According to r²SCAN+rVV10, the reaction Si-O + HCl → Si-Cl + H-O of one molecule with one Si-O bond in FSG (SiOF) with 7 at.% F (modeled as Si36F8O68) (in the pre-reactive complex for attack at Si in 4-fold O coordination, at a typical 1.62 Å bond to a leaving O that links 2 Si at an angle of 142°) (remark: the glass is a bond-switching model) has a Bader charge on the attacked Si atom of 3.28 e, a Bader charge of the leaving oxygen of -1.63 e, a net Bader charge on the reacting molecule's Cl of -0.34 e and a Bader charge on the transferred H atom of 0.36 e.
According to r²SCAN+rVV10, the reaction Si-N + HCl → Si-Cl + H-N of one molecule with one Si-N bond in a-SiOCN containing 11 at.% H (Si40O40N18C10H14 cell) (at one 1.72 Å bond picked as typical, with the attacked Si bonded to 2 O and 2 N, and the leaving N to 3 Si at angles of 122° and 127° to the bond, at the transition state) (remark: the glass is a bond-switching model; the attacked bond doesn't fully break) has a Bader charge on the attacked Si atom of 3.17 e, a Bader charge of the leaving nitrogen of -2.13 e, a net Bader charge on the reacting molecule's Cl of -0.62 e and a Bader charge on the transferred H atom of 0.44 e.
At the r²SCAN+rVV10 level, the reaction Si-O + HF → Si-F + H-O of one molecule with one Si-O bond in amorphous SiO_x (x = 1.5) in a supercell of composition Si44O66 (at one 1.65 Å bond picked for a low transition state, with the attacked Si bonded to 3 O and 1 Si, and the leaving O to 2 Si at an angle of 136° to the bond, in the product) (remark: the glass is a bond-switching model) shows a Bader charge on the attacked Si atom of 2.08 e, a Bader charge of the leaving oxygen of -1.47 e, a net Bader charge on the reacting molecule's F of -0.86 e and a Bader charge on the transferred H atom of 0.67 e.
At the r²SCAN+rVV10 level, the reaction Si-CH3 + H2O → Si-OH + CH4 of one molecule with one Si-CH3 bond in methylated silica glass (SiCOH) with three Si atoms per methyl group (simulation cell Si30C10O55H30) (at one 1.83 Å bond picked as typical, with the attacked Si bonded to O at 1.61, O at 1.63, O at 1.65 and C at 1.83 Å, and the leaving C to 3 H and 1 Si at angles of 110°, 111° and 112° to the bond, in the product) (remark: the glass is a bond-switching model) shows a Bader charge on the attacked Si atom of 3.26 e and a net Bader charge on the reacting molecule's O of -1.44 e.
At the r²SCAN+rVV10 level, the reaction Si-O + H2S → Si-SH + H-O of one molecule with one Si-O bond in organosilicate glass (SiCOH) with two methyl groups to three Si (modelled as Si27C18O45H54) (at one 1.63 Å bond picked for a low transition state, with the attacked Si bonded to 4 O, and the leaving O to 2 Si at an angle of 126° to the bond, in the product) (remark: the glass is a bond-switching model) shows a Bader charge on the attacked Si atom of 3.13 e, a Bader charge of the leaving oxygen of -1.46 e, a net Bader charge on the reacting molecule's S of -0.69 e and a Bader charge on the transferred H atom of 0.64 e.
According to r²SCAN+rVV10, the reaction Si-O + H2O → Si-OH + H-O of one molecule with one Si-O bond in amorphous Al2SiO5 (at one 1.66 Å bond picked as typical, with the attacked Si bonded to 4 O, and the leaving O to 1 Si and 2 Al at angles of 106° and 116° to the bond, with the molecule beside it, before it reacts) (remark: a learned potential made the glass; other bonds change too) has a Bader charge on the attacked Si atom of 3.23 e, a Bader charge of the leaving oxygen of -1.67 e, a net Bader charge on the reacting molecule's O of -1.40 e and a Bader charge on the transferred H atom of 0.67 e.
At the r²SCAN+rVV10 level, the reaction Si-C + H2O → Si-OH + H-C of one molecule with one Si-C bond in a-SiBCN containing 8 at.% H (Si28B24N54C8H10 cell) (precursor complex at one representative site, r(Si–C) = 1.81 Å, first shell of attacked Si: 2 N + 2 C, of leaving C: 2 B + 2 Si, at 81°, 104° and 132° from the C–Si bond) (remark: the glass is a bond-switching model) shows a Bader charge on the attacked Si atom of 2.93 e, a Bader charge of the leaving carbon of -2.72 e, a net Bader charge on the reacting molecule's O of -1.26 e and a Bader charge on the transferred H atom of 0.63 e.
At the r²SCAN+rVV10 level, the reaction Si-C + H2O → Si-OH + H-C of one molecule with one Si-C bond in OSG network (SiCOH) of composition Si32C16O48H32 whose bridging units are 25% CH2 (product geometry, one site chosen for a low TS energy (before reaction: bond length 1.86 Å, Si under attack bound to 3 O and 1 C, departing C bound to 2 H and 2 Si at 110°, 110° and 112° from the bond)) (remark: the glass is a bond-switching model) shows a Bader charge on the attacked Si atom of 3.25 e, a Bader charge of the leaving carbon of -0.77 e, a net Bader charge on the reacting molecule's O of -1.47 e and a Bader charge on the transferred H atom of 0.02 e.
At the r²SCAN+rVV10 level, the reaction Si-CH3 + NH3 → Si-NH2 + CH4 of one molecule with one Si-CH3 bond in organosilica glass (SiCOH) with equimolar CH3 and Si (model composition Si22C22O33H66) (cleavage product of one typical scissile bond (1.85 Å), from attack at Si bearing 3 O and 1 C, leaving-group C attached to 3 H and 1 Si at 110°, 111° and 112° to the original bond) (remark: the glass is a bond-switching model) shows a Bader charge on the attacked Si atom of 3.24 e and a net Bader charge on the reacting molecule's N of -1.66 e.
According to r²SCAN+rVV10, the reaction Si-N + NH3 → Si-NH2 + H-N of one molecule with one Si-N bond in Hf2Si2O5N2 (amorphous) (at one 1.69 Å bond picked as typical, with the attacked Si bonded to 2 O and 2 N, and the leaving N to 3 Si at angles of 120° and 151° to the bond, with the molecule beside it, before it reacts) (remark: a learned potential made the glass; other bonds change too) has a Bader charge on the attacked Si atom of 3.16 e, a Bader charge of the leaving nitrogen of -2.33 e, a net Bader charge on the reacting molecule's N of -1.30 e and a Bader charge on the transferred H atom of 0.43 e.
According to r²SCAN+rVV10, the reaction Si-CH3 + H2 → Si-H + CH4 of one molecule with one Si-CH3 bond in a-SiCN:H with 39 at.% H (modeled as Si36N22C28H54) (at one 1.86 Å bond picked for a low transition state, with the attacked Si bonded to 3 N and 1 C, and the leaving C to 3 H and 1 Si at angles of 109°, 112° and 113° to the bond, before the molecule comes) (remark: the glass is a bond-switching model) has a Bader charge on the attacked Si atom of 3.03 e and a Bader charge of the leaving carbon of -0.72 e.
At the r²SCAN+rVV10 level, the reaction Si-O + HCl → Si-Cl + H-O of one molecule with one Si-O bond in amorphous SiOC (9 at.% C, no H, modeled as Si42C10O64) (at a representative 1.63 Å Si–O bond, attacked Si coordinated by 4 O, leaving O by 2 Si, Si–O–Si angle 134°, before adsorption of the molecule) (remark: the glass is a bond-switching model) shows a Bader charge on the attacked Si atom of 3.26 e and a Bader charge of the leaving oxygen of -1.63 e.
At the r²SCAN+rVV10 level, the reaction Si-O + NH3 → Si-NH2 + H-O of one molecule with one Si-O bond in Si32P4O74 model of phosphosilicate glass with one phosphorus atom per eight silicon atoms (at the TS for cleavage of one typical Si–O bond (length 1.61 Å, Si–O–Si angle 156°, Si center bound to 4 O, departing O to 2 Si)) (remark: the glass is a bond-switching model; the attacked bond doesn't fully break; a higher saddle may lie on the way) shows a Bader charge on the attacked Si atom of 3.24 e, a Bader charge of the leaving oxygen of -1.53 e, a net Bader charge on the reacting molecule's N of -1.59 e and a Bader charge on the transferred H atom of 0.56 e.
According to r²SCAN+rVV10, the reaction Si-CH3 + NH3 → Si-NH2 + CH4 of one molecule with one Si-CH3 bond in hydrogenated amorphous silicon carbide (a-SiC:H, 42 at.% H, Si40C44H60 cell) (at one 1.86 Å bond picked for a low product, with the attacked Si bonded to 4 C, and the leaving C to 3 H and 1 Si at angles of 107°, 113° and 114° to the bond, with the molecule beside it, before it reacts) (remark: the glass is a bond-switching model) has a Bader charge on the attacked Si atom of 2.76 e, a Bader charge of the leaving carbon of -0.75 e, a net Bader charge on the reacting molecule's N of -1.15 e and a Bader charge on the transferred H atom of 0.38 e.
According to r²SCAN+rVV10, the reaction Si-N + H2O → Si-OH + H-N of one molecule with one Si-N bond in amorphous Si4O5N2 (at one 1.84 Å bond picked for a low transition state and for a low product, with the attacked Si bonded to 3 O and 1 N, and the leaving N to 3 Si at angles of 110° and 142° to the bond, at the transition state) (remark: a learned potential made the glass) has a Bader charge on the attacked Si atom of 3.18 e, a Bader charge of the leaving nitrogen of -2.21 e, a net Bader charge on the reacting molecule's O of -1.37 e and a Bader charge on the transferred H atom of 0.66 e.
At the r²SCAN+rVV10 level, the reaction Si-N + HBr → Si-Br + H-N of one molecule with one Si-N bond in amorphous SiN:H network in which H makes up 20% of the atoms (Si44N62H26 cell) (at one 1.79 Å bond picked for a low product and as typical, with the attacked Si bonded to 1 H and 3 N, and the leaving N to 1 H and 2 Si at angles of 109° and 136° to the bond, before the molecule comes) (remark: the glass is a bond-switching model) shows a Bader charge on the attacked Si atom of 3.00 e and a Bader charge of the leaving nitrogen of -1.95 e.
At the r²SCAN+rVV10 level, the reaction Si-N + HF → Si-F + H-N of one molecule with one Si-N bond in Si2N2O (amorphous) (at one 1.76 Å bond picked for a low product, with the attacked Si bonded to 2 O and 2 N, and the leaving N to 3 Si at angles of 116° and 130° to the bond, in the product) (remark: a learned potential made the glass; the molecule splits at another bond first; the attacked bond doesn't fully break) shows a Bader charge on the attacked Si atom of 3.24 e, a Bader charge of the leaving nitrogen of -1.98 e, a net Bader charge on the reacting molecule's F of -0.87 e and a Bader charge on the transferred H atom of 0.45 e.
At the r²SCAN+rVV10 level, the reaction Si-H + H2O → Si-OH + H2 of one molecule with one Si-H bond in a-SiCN:H with 21 at.% H (modeled as Si46N32C26H28) (at one 1.46 Å bond picked as typical, with the attacked Si bonded to 1 H and 3 N, and the leaving H to 1 Si, at the transition state) (remark: the glass is a bond-switching model) shows a Bader charge on the attacked Si atom of 3.07 e, a Bader charge of the leaving hydrogen of -0.50 e, a net Bader charge on the reacting molecule's O of -1.33 e and a Bader charge on the transferred H atom of 0.39 e.
According to r²SCAN+rVV10, the reaction Si-O + HCl → Si-Cl + H-O of one molecule with one Si-O bond in Si36O75H6 model of amorphous SiO2 with a 1:6 OH-to-Si ratio (initial structure without the molecule, one site selected for a low TS, d(Si–O) = 1.64 Å, ∠Si–O–Si = 125°, neighbors: 4 O (attacked Si), 2 Si (leaving O)) (remark: the glass is a bond-switching model) has a Bader charge on the attacked Si atom of 3.26 e and a Bader charge of the leaving oxygen of -1.63 e.
According to r²SCAN+rVV10, the reaction Si-O + NH3 → Si-NH2 + H-O of one molecule with one Si-O bond in MgSiO3 (amorphous) (at one 1.65 Å bond picked for a low transition state, with the attacked Si bonded to 4 O, and the leaving O to 1 Si and 2 Mg at angles of 93° and 113° to the bond, at the transition state) (remark: a learned potential made the glass; other bonds change too; the highest of 2 saddles) has a Bader charge on the attacked Si atom of 3.18 e, a Bader charge of the leaving oxygen of -1.42 e, a net Bader charge on the reacting molecule's N of -1.62 e and a Bader charge on the transferred H atom of 0.60 e.
According to r²SCAN+rVV10, the reaction Si-O + H2S → Si-SH + H-O of one molecule with one Si-O bond in amorphous SiO2 (at one 1.63 Å bond picked for a low transition state, with the attacked Si bonded to 4 O, and the leaving O to 2 Si at an angle of 117° to the bond, at the transition state) (remark: a learned potential made the glass) has a Bader charge on the attacked Si atom of 3.14 e, a Bader charge of the leaving oxygen of -1.54 e, a net Bader charge on the reacting molecule's S of -0.45 e and a Bader charge on the transferred H atom of 0.48 e.